DFT results

* ZnO (F-43m): DFT-r2SCAN (remark: doubtful: it includes the strain energy of another functional's geometry) energy relative to the P42/mnm structure -24.32 meV/atom
* vanadium disulfide (Pa-3, cubic): DFT-r2SCAN (remark: doubtful: it includes the strain energy of another functional's geometry) energy relative to the P42/mnm structure 73.09 meV/atom